1. La4CuIn3 (space group Pmm2): r²SCAN (remark: without LO-TO splitting) highest Γ-point phonon frequency 161 cm-1
2. Mg2HfZrCu4 (space group P4/mmm): LDA N(E) within ~0.2 eV of EF 0.422 states/eV per atom